DFT results

- reaction HI* → H* + I* on Al/Ni-terminated NiAl(110) precovered with 10.7 O per nm², 0.94 nm² cell: optB88-vdW//rev-vdW-DF2 (remark: the same calculation in rev-vdW-DF2 missed its lab check on clean surfaces' barriers; the surface itself rearranges; any barrier to entering the layer is left out; the saddle is mainly another motion than the bond's breaking) energy of the transition state relative to the gas-phase reactant -0.16 eV
- the reaction Ru(CH2CHCH2)2(cod)* → Ru(CH2CHCH2)(CH2CHCH)(cod)* + H* on Ru(0001), cod: 1,5-cyclooctadiene: RPBE//rev-vdW-DF2 (remark: it probably has a faster way to split) energy of the transition state relative to the gas-phase reactant 0.72 eV
- dissociation of adsorbed SiH4 into adsorbed SiH3 and H on the Si-terminated C54-TiSi2(111) surface precovered with 4.4 CH3CH(CH3)O/nm², 1.36 nm² cell: rev-vdW-DF2 (remark: this method missed its lab check on clean surfaces' barriers; the layer has a lower arrangement that the search missed; the surface itself rearranges; counts from the reactant's rearranged layer; the top may be too high, as its layer is in a higher form than the reactant's; the search may have missed a lower arrangement of the layer) energy of the transition state relative to the gas-phase reactant 0.54 eV
- surface reaction CH3OH_ads → CH2OH_ads + H_ads on Ir(111) with 13.6 × 10¹⁴ cm⁻² of preadsorbed F, 1.03 nm² cell: rev-vdW-DF2 (remark: this method missed its lab check on clean surfaces' barriers; any barrier to entering the layer is left out) energy of the transition state relative to the gas-phase reactant -1.31 eV
- SiBrI3* → SiI3* + Br* on the Si-terminated NbSi2(10-12) surface: RPBE//rev-vdW-DF2 (remark: the path may rise further; it probably has a faster way to split; only an estimate, as no saddle converged; further bonds break past the saddle) energy of the transition state relative to the gas-phase reactant 0.41 eV
- SiF3I* → SiF3* + I* on the Si-terminated CoSi2(111) surface: RPBE//rev-vdW-DF2 energy of the transition state relative to the gas-phase reactant 0.89 eV
- NH3* → NH2* + H* on Mo(110) already carrying 7.1 × 10¹⁴ CO/cm², 1.12 nm² cell: optB88-vdW//rev-vdW-DF2 (remark: the same calculation in rev-vdW-DF2 missed its lab check on clean surfaces' barriers; the layer rearranges into a higher form than its reference, and a lower one may exist; any barrier to entering the layer is left out) energy of the transition state relative to the gas-phase reactant -0.38 eV
- Zn(C2H5)Cl* dissociation into ZnCl* and C2H5* on Rh(111): r²SCAN+rVV10//rev-vdW-DF2 (remark: the same calculation in rev-vdW-DF2 missed its lab check; only an estimate, as no saddle converged; the slab's lower magnetic state isn't used; a reactant or product has no intact minimum) energy of the transition state relative to the gas-phase reactant -1.91 eV
- decomposition of surface-bound SiHCl3 to surface-bound SiHCl2 and chlorine adatom on Cu(111): RPBE//rev-vdW-DF2 energy of the transition state relative to the gas-phase reactant 1.49 eV
- splitting of chemisorbed MoOBr4 into adsorbed MoBr4 and an oxygen adatom on Si-terminated MoSi2(112) with the tetragonal structure: RPBE//rev-vdW-DF2 (remark: a lower path, on which other bonds change too, may exist; only an estimate, as no saddle converged) energy of the transition state relative to the gas-phase reactant -1.24 eV
- the reaction SiClF3* → SiF3* + Cl* on Ni/Si-terminated NiSi(111): RPBE//rev-vdW-DF2 energy of the transition state relative to the gas-phase reactant 0.83 eV
- reaction Ru(chd)(CO)3* → Ru(cyclo[CH2CHCHCHCHCH])(CO)3* + H* on Al-terminated RuAl(100), chd: 1,3-cyclohexadiene: RPBE//rev-vdW-DF2 (remark: the barrier may be too low, as DFT didn't follow the whole path) energy of the transition state relative to the gas-phase reactant 0.99 eV
- surface reaction cyclo[CH2CH2CH2CH2CH2CH2](ads) → cyclo[CH2CH2CH2CH2CH2CH](ads) + H(ads) on TiN(100) with mixed N/Ti termination: RPBE//rev-vdW-DF2 energy of the transition state relative to the gas-phase reactant 2.21 eV
- surface reaction SiCl2F2_ads → SiClF2_ads + Cl_ads on CoSi(100), Co/Si termination: RPBE//rev-vdW-DF2 (remark: DFT didn't follow the whole path) energy of the transition state relative to the gas-phase reactant 0.79 eV
- CH3CH(CH2)CH3 detachment step on Al–Rh-terminated RhAl(110) (Al(CH3CH(CH2)CH3)2(acac)* → Al(CH3CH(CH2)CH3)(acac)* + CH3CH(CH2)CH3*), acac: acetylacetonate: RPBE//rev-vdW-DF2 (remark: only an estimate, as no saddle converged) energy of the transition state relative to the gas-phase reactant 1.61 eV
- the reaction Al(iPr-amd)I2* → Al(iPr-amd)I* + I* on Al-terminated θ-CuAl2(001), iPr-amd: N,N'-diisopropylacetamidinate: RPBE//rev-vdW-DF2 energy of the transition state relative to the gas-phase reactant 1.13 eV